First-principles data

| crystal | space group | system | theory | remark | result |
|---|---|---|---|---|---|
| CdZrZn | P4/nmm, #129 | - | r2SCAN+SOC | - | density of states N(E) averaged over approximately E_F ± 0.4 eV 0.497 states/eV per atom |
| CsAsTe₂ | R3m, #160 | - | DFT-LDA | - | ΔE_f -0.42 eV per atom |
| Ti₂MoSi₂ | C2/m, #12 | - | HSE06 hybrid DFT | - | ΔE_f -0.36 eV per atom |
| Ni₂AuGa | P4/mmm, #123 | -1.2% biaxial strain in the (001) plane | HSE06 hybrid DFT | - | density of states N(E) averaged over approximately E_F ± 0.2 eV 0.184 states/eV per atom; average Fermi velocity 4.171 10⁵ m/s; strain energy 2.450 meV atom⁻¹; mean biaxial stress (tension positive) -2.661 GPa |
| NbVW | P3̄m1, #164 | +3.6% shear strain between [0001] and [1-100] | HISS | doubtful: it relaxed to a cell whose proportions differ from the given one's by over 8% | theoretical E_gap 0.00 eV |
| Ge₂Bi₂STe₄ | R3m, #160 | - | r2SCAN+rVV10 | - | ΔE_f -0.14 eV per atom |
| PbSi₅C₆ | C222, #21 | - | HLE16 | - | hole effective mass (harmonic mean over directions) 0.515 m_0 |
| TaMoZn₄ | F4̄3m, #216 | - | HSE12 | - | density of states N(E) averaged over approximately E_F ± 0.2 eV 0.247 states/eV per atom |
| Ti₂CuAg₃ | P6̄m2, #187 | -1.5% biaxial strain in the (11-20) plane | SevenNet-l3i5 (machine-learned potential) | - | strain energy 3.744 meV atom⁻¹; mean biaxial stress (tension positive) -2.563 GPa |
| Ca₂ZnNi₂ | Immm, #71 | - | HSE06 hybrid DFT | - | lowest zone-center optical phonon frequency (negative if imaginary) 94.30 cm^-1 |
| GaBNP | P3m1, #156 | -1.5% biaxial strain in the (10-10) plane | HSE06 hybrid DFT | - | theoretical direct band gap 1.475 eV |
| Mn₂OsSi | F4̄3m, #216 | - | HSE06 hybrid DFT | not the ground state | lowest zone-center optical phonon frequency (negative if imaginary) 156.9 cm^-1 |
| Nb4AlGeC2 | P-6m2 | - | SG4 | - | ΔE_f -0.63 eV per atom |
| ordered Cd₀.₂₅Zn₀.₇₅Se | Amm2, #38 | - | DFT (PBEsol) | - | ΔE_f -0.58 eV per atom |
| MgTiN2 | R-3m | - | RPA@r2SCAN | - | ΔE_f -1.44 eV per atom |
| AlRhF₆ | R3̄, #148 | -1.5% uniaxial strain along [1-100] | vdW-DF-C09 | - | average volume per atom 10.6 Å³/atom |